First-principles data

Crystal, Space group, System, Functional, Remark, Result
trigonal TeP₂O₆F₂, #147, +2% isotropic strain within the (0001) plane, rev-vdW-DF2, -, volume 14.6 Å3/atom
C10H5Cl2NO2, P-1, at 1 GPa, GW (G₀W₀@r²SCAN), -, computed Eg (direct) 4.984 eV
Sc5Pt4In, P4/mmm, -, HSE06, doubtful, average DOS within approximately ±0.2 eV of the Fermi level 0.351 states/eV per atom
monoclinic CoPd₂Ni₆, #12, -, PET-OMat-S (machine-learned potential), -, incompressibility 184 GPa
cubic Y₂Mo₂O₇, #227, under 5 GPa, HSE06, -, computed bandgap 0.00 eV
hexagonal HfZr, #187, +1% isotropic strain within the (0001) plane, r²SCAN, -, relative change in the (0001) interplanar spacing -0.633 %
TaMnCo2, P4/mmm, spins 120° spiral, BLYP, doubtful, maximum local spin moment 1.574 Bohr magnetons
tetragonal Cd₄Bi₂O, #139, -, r²SCAN, -, density ρ 8.743 g/cm^3; average nearest-neighbor distance 2.512 angstrom; lattice constant a 4.786 angstrom; lattice parameter c 14.65 angstrom; mean radius of the first coordination shell around the cadmium site 2.371 angstrom
monoclinic Ba₂LaIrO₆, #12, -0.5% isotropic strain within the (001) plane, r²SCAN, -, computed bandgap 0.00 eV
cubic Rh₇Ag, #225, -, r²SCAN, -, Poisson's ratio (Hill) 0.289; longitudinal wave velocity of the polycrystalline aggregate 5.841 km/s; transverse elastic wave velocity in the polycrystal 3.182 km/s; Debye temperature from elastic constants 437.4 K
orthorhombic PbSiGe₂, #38, -, PBEsol, -, average DOS within approximately ±0.2 eV of the Fermi level 0.093 states/eV per atom
tetragonal Rb₃TcO₄, #121, "+2% strain along [100], no Poisson relaxation", HSE06, -, average nearest-neighbor distance 2.189 angstrom; smallest first-neighbour distance of rubidium 2.789 angstrom; largest Rb–ligand distance in the first coordination shell 2.950 angstrom
monoclinic Y₄Pt₄Ga, #12, -, LDA, -, formation enthalpy -1.15 eV per atom
hexagonal ZrCrN₂, #174, -, TPSS, -, formation enthalpy -0.88 eV per atom
monoclinic WNb₆, #12, -, PET-OMAD-S (machine-learned potential), without LO-TO splitting, highest phonon wavenumber at q = 0 (without LO–TO splitting) 193 cm⁻¹
trigonal Pb₄Mg₂Se₅Te, #164, -, PBEsol, -, softest optical mode frequency at q = 0 (negative if unstable) 30.98 cm⁻¹
monoclinic SeOCl₂, #11, under 1.5 GPa, rev-vdW-DF2, -, volume 21.6 Å3/atom
Pt7Co4, P-1, -, LDA, -, net magnetization 0.90 μB/atom
Ba2GaO3Br, P4/nmm, on the lattice of Ba2InO3Br, r²SCAN, -, mh* (harmonic average over directions) 2.245 m_e
VRh3, P63/mmc, -, r²SCAN, -, formation enthalpy -0.42 eV per atom
orthorhombic CdZrO₃, #62, -, HSE06+BSE, -, n(589 nm) with excitonic effects 2.249
KTlCdSnTe4, I222, -, PET-OMat-S (machine-learned potential), -, volume 35.5 Å3/atom
cubic Ru₂FeAl, #225, AFM ↑↑↓↓, LDA, doubtful, relative energy ΔE (FM start = 0) 75.86 meV per Fe atom
tetragonal Ir₃Co, #139, uniaxial [001] strain of +2%, PBEsol, -, average DOS within approximately ±0.2 eV of the Fermi level 1.210 states/eV per atom; average Fermi velocity 4.297 10⁵ m/s; spin polarization P close to the Fermi level -0.06 %; maximum local spin moment 0.997 Bohr magnetons; orbital magnetic moment μL of the most magnetic species 0.007 Bohr magnetons; E_strained − E_unstrained 6.723 meV per atom